First-principles data

vdW-DF-C09 run on GeSi5C5Sn (P3m1, #156), Bi-for-Si substitution (site 1 of 5), 1-in-20 replacement (remark: doubtful: it includes the strain energy of another functional's geometry) finished: substitution energy = 5.05 eV
PBE run on β-Si3N4 (P63/m, #176), In-for-Si substitution, 1-in-12 replacement (remark: doubtful: it includes the strain energy of another functional's geometry) finished: substitution energy = 5.80 eV
SCAN run on ScInO3 (R3c), Ga substituting for In, 1 in 8 (remark: doubtful: it includes the strain energy of another functional's geometry) finished: substitution energy = -0.25 eV
PBE+D3(BJ) run on TaNbSSe3 (P3m1), In substituting for Ta, 1 in 4 finished: substitution energy = 3.16 eV
PBEsol run on MgZn4O5 (I4/mmm), Ga substituting for Zn (site 2 of 2), 1 in 20 (remark: doubtful) finished: substitution energy = 0.24 eV
SevenNet-0 (machine-learned potential) run on Ge4Si3C3 (Cm, #8), Al-for-Ge substitution (site 3 of 4), 1-in-12 replacement (remark: doubtful: it relaxed to a cell whose proportions differ from the given one's by over 8%) finished: substitution energy = -2.26 eV
PET-MAD-S 1.6+D3(BJ) (machine-learned potential) run on zinc-blende AlP, As-for-P substitution, 1-in-27 replacement finished: substitution energy = 0.29 eV
r²SCAN+rVV10 run on AlAs, Si-for-As substitution, 1-in-27 replacement (remark: doubtful: it includes the strain energy of another functional's geometry) finished: substitution energy = 2.54 eV
PET-OMat-S (machine-learned potential) run on ordered PbSe0.5Te0.5 (P-1, #2), P-for-Se substitution, 1-in-8 replacement finished: substitution energy = 1.56 eV
LDA run on La2Sb (I4/mmm, #139), Sn-for-Sb substitution, 1-in-10 replacement finished: substitution energy = 0.95 eV
PBE+D3 run on ordered LaSe0.75S0.25 (Pm-3m, #221), N-for-S substitution, 1-in-4 replacement (remark: doubtful: it includes the strain energy of another functional's geometry) finished: substitution energy = 2.37 eV
PET-OMAD-S (machine-learned potential) run on HfZrCN (R3m), S substituting for C, 1 in 7 finished: substitution energy = 0.12 eV